DFT results

Task: estimate the r2SCAN meta-GGA result for NiGe on 3C-SiC(001).
Answer: interface energy 1.61 J/m²

Q: What does r2SCAN meta-GGA give for TiCu₂Al on top of CdTe(001)?
A: The interface energy is 0.98 J/m².

Q: What does r2SCAN meta-GGA give for YSi on top of Si(110), with In segregated at the interface?
A: The interface energy is 0.93 J/m².

Q: What does r2SCAN meta-GGA give for ZrRu₂ on top of CdS(10-10)?
A: The interface energy is 0.19 J/m².

Q: What does r2SCAN meta-GGA give for NiB on AlN(10-10)?
A: The interface energy is 1.85 J/m².

Q: What does r2SCAN meta-GGA give for RuSb on top of Si(110)?
A: The interface energy is -0.12 J/m².

Task: estimate the r2SCAN meta-GGA result for Er3Si5 on ZnS(001).
Answer: interface energy -0.51 J/m²

Task: estimate the r2SCAN meta-GGA result for CuAl on 6H-SiC(0001).
Answer: interface energy 1.99 J/m²

Q: What does r2SCAN meta-GGA give for VAu₂ on top of 4H-SiC(0001)?
A: The interface energy is 1.32 J/m².

Task: estimate the r2SCAN meta-GGA result for LaRh₂ on top of SiGe(110).
Answer: interface energy -0.46 J/m²

Q: What does r2SCAN meta-GGA give for Y₃Si₅ on top of In₂AsP(110)?
A: The interface energy is -0.17 J/m².

Task: estimate the r2SCAN meta-GGA result for NiZn on β-Ga2O3(100).
Answer: interface energy 0.40 J/m²

Task: estimate the r2SCAN meta-GGA result for BaGe on AlGaN2(10-10).
Answer: interface energy 1.29 J/m²

Q: What does r2SCAN meta-GGA give for PdSi on top of Si(001), with Mg segregated at the interface?
A: The interface energy is 0.86 J/m².

Task: estimate the r2SCAN meta-GGA result for TiCu2Al on ZnTe(110).
Answer: interface energy 0.87 J/m²

Task: estimate the r2SCAN meta-GGA result for TiZn₂ on top of 4H-SiC(0001).
Answer: interface energy 0.67 J/m²

Task: estimate the r2SCAN meta-GGA result for HfPd₃ on top of In₂AsP(001).
Answer: interface energy 0.97 J/m²

Task: estimate the r2SCAN meta-GGA result for Cr₃Si on top of AlGaSb₂(110).
Answer: interface energy 1.87 J/m²

Q: What does r2SCAN meta-GGA give for Tl on top of CdS(0001)?
A: The interface energy is 0.16 J/m².

Task: estimate the r2SCAN meta-GGA result for YPt2 on CdSe(0001).
Answer: interface energy -0.02 J/m²

Q: What does r2SCAN meta-GGA give for NbIr on top of AlN(000-1)?
A: The interface energy is 2.05 J/m².

Task: estimate the r2SCAN meta-GGA result for NiAl on top of H-terminated diamond(111).
Answer: interface energy 0.90 J/m²

Task: estimate the r2SCAN meta-GGA result for YIn on Ge(001).
Answer: interface energy -0.45 J/m²

Q: What does r2SCAN meta-GGA give for Au₂Bi on top of 3C-SiC(110)?
A: The interface energy is 1.88 J/m².